Relaxed structures from a DFT study of WC (P-6m2); WC-type structure, in biaxial tension in (10-10)

They can include metastable forms, forms that only their symmetry keeps from distorting, and reference structures, such as a clean host or a free molecule. Many lattices were held, and may come from another functional.

The crystal (WC), relaxed in r2SCAN with its biaxial tensile strain held at 0.8% and its other strains free:
{"group": "Amm2", "cell": {"a": 2.858, "b": 2.935, "c": 5.021}, "sites": [["C", "2b", 0.5, 0, 0.3337], ["W", "2a", 0, 0, 0.9996]]}

The crystal (WC), relaxed in r2SCAN with its biaxial tensile strain held at 2% and its other strains free:
{"group": "Amm2", "cell": {"a": 2.892, "b": 2.97, "c": 4.989}, "sites": [["C", "2b", 0.5, 0, 0.3341], ["W", "2a", 0, 0, 0.9993]]}

The crystal (WC), relaxed in r2SCAN with its biaxial tensile strain held at 4% and its other strains free:
{"group": "Amm2", "cell": {"a": 2.949, "b": 3.028, "c": 4.942}, "sites": [["C", "2b", 0.5, 0, 0.3343], ["W", "2a", 0, 0, 0.999]]}

The crystal (WC), relaxed in r2SCAN with its biaxial tensile strain held at 6% and its other strains free:
{"group": "Amm2", "cell": {"a": 3.006, "b": 3.087, "c": 4.896}, "sites": [["C", "2b", 0.5, 0, 0.3341], ["W", "2a", 0, 0, 0.9993]]}

The crystal (WC), relaxed in r2SCAN with its biaxial tensile strain held at 8% and its other strains free:
{"group": "Amm2", "cell": {"a": 3.062, "b": 3.145, "c": 4.854}, "sites": [["C", "2b", 0.5, 0, 0.3334], ["W", "2a", 0, 0, 0.9999]]}

The crystal (WC), relaxed in r2SCAN with its biaxial tensile strain held at 10% and its other strains free:
{"group": "Amm2", "cell": {"a": 3.119, "b": 3.203, "c": 4.816}, "sites": [["C", "2b", 0.5, 0, 0.3324], ["W", "2a", 0, 0, 0.001]]}

The crystal (WC), relaxed in r2SCAN with its biaxial tensile strain held at 12% and its other strains free:
{"group": "Amm2", "cell": {"a": 3.176, "b": 3.261, "c": 4.777}, "sites": [["C", "2b", 0.5, 0, 0.6692], ["W", "2a", 0, 0, 0.9975]]}

The crystal (WC), relaxed in r2SCAN with its biaxial tensile strain held at 14% and its other strains free:
{"group": "Amm2", "cell": {"a": 3.233, "b": 3.319, "c": 4.733}, "sites": [["C", "2b", 0.5, 0, 0.6715], ["W", "2a", 0, 0, 0.9952]]}

The crystal (WC), relaxed in r2SCAN with its biaxial tensile strain held at 18% and its other strains free:
{"group": "Amm2", "cell": {"a": 3.346, "b": 3.436, "c": 4.614}, "sites": [["C", "2b", 0.5, 0, 0.6824], ["W", "2a", 0, 0, 0.9842]]}

The crystal (WC), relaxed in r2SCAN with its biaxial tensile strain held at 17% and its other strains free:
{"group": "Amm2", "cell": {"a": 3.318, "b": 3.407, "c": 4.663}, "sites": [["C", "2b", 0.5, 0, 0.6776], ["W", "2a", 0, 0, 0.9891]]}

The crystal (WC), relaxed in r2SCAN with its biaxial tensile strain held at 16% and its other strains free:
{"group": "Amm2", "cell": {"a": 3.289, "b": 3.378, "c": 4.689}, "sites": [["C", "2b", 0.5, 0, 0.6757], ["W", "2a", 0, 0, 0.991]]}

The crystal (WC), relaxed in PBEsol with its biaxial tensile strain held at 0.8% and its other strains free:
{"group": "Amm2", "cell": {"a": 2.851, "b": 2.923, "c": 4.998}, "sites": [["C", "2b", 0.5, 0, 0.6662], ["W", "2a", 0, 0, 0.0004]]}

The crystal (WC), relaxed in PBEsol with its biaxial tensile strain held at 2% and its other strains free:
{"group": "Amm2", "cell": {"a": 2.884, "b": 2.957, "c": 4.965}, "sites": [["C", "2b", 0.5, 0, 0.6657], ["W", "2a", 0, 0, 0.001]]}

The crystal (WC), relaxed in PBEsol with its biaxial tensile strain held at 4% and its other strains free:
{"group": "Amm2", "cell": {"a": 2.941, "b": 3.015, "c": 4.914}, "sites": [["C", "2b", 0.5, 0, 0.6652], ["W", "2a", 0, 0, 0.0014]]}

The crystal (WC), relaxed in PBEsol with its biaxial tensile strain held at 6% and its other strains free:
{"group": "Amm2", "cell": {"a": 2.998, "b": 3.073, "c": 4.867}, "sites": [["C", "2b", 0.5, 0, 0.6654], ["W", "2a", 0, 0, 0.0013]]}

The crystal (WC), relaxed in PBEsol with its biaxial tensile strain held at 8% and its other strains free:
{"group": "Amm2", "cell": {"a": 3.054, "b": 3.131, "c": 4.826}, "sites": [["C", "2b", 0.5, 0, 0.3342], ["W", "2a", 0, 0, 0.9992]]}

The crystal (WC), relaxed in PBEsol with its biaxial tensile strain held at 10% and its other strains free:
{"group": "Amm2", "cell": {"a": 3.111, "b": 3.189, "c": 4.784}, "sites": [["C", "2b", 0.5, 0, 0.6666], ["W", "2a", 0, 0, 0]]}

The crystal (WC), relaxed in PBEsol with its biaxial tensile strain held at 12% and its other strains free:
{"group": "Amm2", "cell": {"a": 3.167, "b": 3.247, "c": 4.743}, "sites": [["C", "2b", 0.5, 0, 0.6679], ["W", "2a", 0, 0, 0.9988]]}

The crystal (WC), relaxed in PBEsol with its biaxial tensile strain held at 14% and its other strains free:
{"group": "Amm2", "cell": {"a": 3.224, "b": 3.305, "c": 4.7}, "sites": [["C", "2b", 0.5, 0, 0.6698], ["W", "2a", 0, 0, 0.9968]]}

The crystal (WC), relaxed in PBEsol with its biaxial tensile strain held at 18% and its other strains free:
{"group": "Amm2", "cell": {"a": 3.337, "b": 3.421, "c": 4.584}, "sites": [["C", "2b", 0.5, 0, 0.3214], ["W", "2a", 0, 0, 0.0119]]}

The crystal (WC), relaxed in PBEsol with its biaxial tensile strain held at 17% and its other strains free:
{"group": "Amm2", "cell": {"a": 3.309, "b": 3.392, "c": 4.63}, "sites": [["C", "2b", 0.5, 0, 0.6748], ["W", "2a", 0, 0, 0.9919]]}

The crystal (WC), relaxed in PBEsol with its biaxial tensile strain held at 16% and its other strains free:
{"group": "Amm2", "cell": {"a": 3.28, "b": 3.363, "c": 4.652}, "sites": [["C", "2b", 0.5, 0, 0.3267], ["W", "2a", 0, 0, 0.0066]]}

The crystal (WC), relaxed in RPBE with its biaxial tensile strain held at 0.8% and its other strains free:
{"group": "Amm2", "cell": {"a": 2.88, "b": 2.957, "c": 5.058}, "sites": [["C", "2b", 0.5, 0, 0.6663], ["W", "2a", 0, 0, 0.0004]]}

The crystal (WC), relaxed in RPBE with its biaxial tensile strain held at 2% and its other strains free:
{"group": "Amm2", "cell": {"a": 2.914, "b": 2.992, "c": 5.026}, "sites": [["C", "2b", 0.5, 0, 0.3341], ["W", "2a", 0, 0, 0.9992]]}

The crystal (WC), relaxed in RPBE with its biaxial tensile strain held at 4% and its other strains free:
{"group": "Amm2", "cell": {"a": 2.971, "b": 3.051, "c": 4.977}, "sites": [["C", "2b", 0.5, 0, 0.6656], ["W", "2a", 0, 0, 0.0011]]}

The crystal (WC), relaxed in RPBE with its biaxial tensile strain held at 6% and its other strains free:
{"group": "Amm2", "cell": {"a": 3.029, "b": 3.109, "c": 4.933}, "sites": [["C", "2b", 0.5, 0, 0.6659], ["W", "2a", 0, 0, 0.0008]]}

The crystal (WC), relaxed in RPBE with its biaxial tensile strain held at 8% and its other strains free:
{"group": "Amm2", "cell": {"a": 3.086, "b": 3.168, "c": 4.891}, "sites": [["C", "2b", 0.5, 0, 0.6664], ["W", "2a", 0, 0, 0.0002]]}

The crystal (WC), relaxed in RPBE with its biaxial tensile strain held at 10% and its other strains free:
{"group": "Amm2", "cell": {"a": 3.143, "b": 3.227, "c": 4.852}, "sites": [["C", "2b", 0.5, 0, 0.3325], ["W", "2a", 0, 0, 0.0008]]}

The crystal (WC), relaxed in RPBE with its biaxial tensile strain held at 12% and its other strains free:
{"group": "Amm2", "cell": {"a": 3.2, "b": 3.285, "c": 4.812}, "sites": [["C", "2b", 0.5, 0, 0.6691], ["W", "2a", 0, 0, 0.9976]]}

The crystal (WC), relaxed in RPBE with its biaxial tensile strain held at 14% and its other strains free:
{"group": "Amm2", "cell": {"a": 3.257, "b": 3.344, "c": 4.769}, "sites": [["C", "2b", 0.5, 0, 0.6714], ["W", "2a", 0, 0, 0.9953]]}

The crystal (WC), relaxed in RPBE with its biaxial tensile strain held at 18% and its other strains free:
{"group": "Amm2", "cell": {"a": 3.371, "b": 3.461, "c": 4.653}, "sites": [["C", "2b", 0.5, 0, 0.3177], ["W", "2a", 0, 0, 0.0156]]}

The crystal (WC), relaxed in RPBE with its biaxial tensile strain held at 17% and its other strains free:
{"group": "Amm2", "cell": {"a": 3.343, "b": 3.432, "c": 4.702}, "sites": [["C", "2b", 0.5, 0, 0.6772], ["W", "2a", 0, 0, 0.9895]]}

The crystal (WC), relaxed in RPBE with its biaxial tensile strain held at 16% and its other strains free:
{"group": "Amm2", "cell": {"a": 3.314, "b": 3.403, "c": 4.725}, "sites": [["C", "2b", 0.5, 0, 0.6755], ["W", "2a", 0, 0, 0.9912]]}
